{"formula": "oxygen vacancy (V_O) close to the interface between amorphous Hf0.5Zr0.5O2 and amorphous SiO2", "case": "layer: amorphous Hf0.5Zr0.5O2, distance from interface 1: 5.6 Å, bonded atoms: 3 Zr", "xc": "HSE06 hybrid DFT", "remark": "one site in one model", "net magnetic moment (spin only) in charge state +1 [Bohr magnetons]": 1, "d_min(Zr–Zr) across the vacancy, q = +1 [Å]": 3.01, "largest Hirshfeld atomic magnetic moment, on Zr, in charge state +1 [Bohr magnetons]": 0.39}
{"formula": "free-standing 2H-MoTe2 monolayer with an adsorbed O atom", "xc": "HSE06 hybrid DFT", "remark": "the same atoms are lower as another defect; may be a broken-symmetry spin state; such sites, shapes and spins missed their lab check", "N_↑ − N_↓ (q = -1) [Bohr magnetons]": 1}
{"formula": "H_i near the SiO2/Si0.75Ge0.25(110) interface, Si0.75Ge0.25 strained to Si", "case": "0.6 Å into the Si0.75Ge0.25 from interface 2, bonded to 1 O at charge +1, bonded to 1 Si at charge -1", "xc": "HSE06 hybrid DFT", "remark": "one site in one model; its depth differs with its charge", "net magnetic moment (spin only) in charge state +1 [Bohr magnetons]": 0.00, "shortest bond length of the H atom, to O, charge state +1 [Å]": 0.973, "net atomic charge on the H atom from IAO population analysis, charge state +1 [e]": 0.44}
{"formula": "Nb_Mo in freestanding 1L MoS2 (2H phase, biaxial strain ε = +4%)", "xc": "HSE06 hybrid DFT", "remark": "such sites, shapes and spins missed their lab check", "N_↑ − N_↓ (q = +1) [Bohr magnetons]": 0.0, "separation between the Nb atom and its closest neighbour, S, for q = +1 [Å]": 2.47, "Bader charge of the Nb atom in charge state +1 [e]": 1.78, "N_↑ − N_↓ (q = 0) [Bohr magnetons]": 1, "separation between the Nb atom and its closest neighbour, S, for q = 0 [Å]": 2.47, "Bader charge of the Nb atom in charge state 0 [e]": 1.77}
{"formula": "one O2 molecule on free-standing monolayer 1H-WSe2 with two Se vacancies, one in each face and as close as they can be", "case": "at the equilibrium physisorption geometry", "xc": "HSE06-D3(BJ) on r²SCAN+rVV10 geometries", "remark": "the molecule can also react with the sheet", "total spin magnetic moment [Bohr magnetons]": 2, "calculated HOMO–LUMO gap at the Γ point in a periodic sheet of 79 atoms [eV]": 1.67}
{"formula": "Nb_Hf point defect in suspended monolayer 1T-HfSe2", "xc": "HSE06 hybrid DFT", "remark": "such sites, shapes and spins missed their lab check", "N_↑ − N_↓ (q = +1) [Bohr magnetons]": 0.0, "separation between the Nb atom and its closest neighbour, Se, for q = +1 [Å]": 2.50, "Bader charge of the Nb atom in charge state +1 [e]": 1.89, "N_↑ − N_↓ (q = 0) [Bohr magnetons]": 1, "separation between the Nb atom and its closest neighbour, Se, for q = 0 [Å]": 2.59, "Bader charge of the Nb atom in charge state 0 [e]": 1.74}
{"formula": "a vacancy of Hf in free-standing monolayer 1T-HfS2", "xc": "HSE06 hybrid DFT", "remark": "such sites, shapes and spins missed their lab check", "N_↑ − N_↓ (q = +2) [Bohr magnetons]": 0.0, "N_↑ − N_↓ (q = +1) [Bohr magnetons]": 1, "N_↑ − N_↓ (q = 0) [Bohr magnetons]": 0.0, "N_↑ − N_↓ (q = -1) [Bohr magnetons]": 1, "N_↑ − N_↓ (q = -2) [Bohr magnetons]": 0.0}
{"formula": "near-interface V_O, monoclinic ZrO2(001) on amorphous SiO2", "case": "layer: amorphous SiO2, distance from interface 1: 4.9 Å, bonded atoms: 2 Si", "xc": "HSE06 hybrid DFT", "remark": "one site in one model", "net magnetic moment (spin only) in charge state +2 [Bohr magnetons]": 0.00, "d_min(Si–Si) across the vacancy, q = +2 [Å]": 4.37}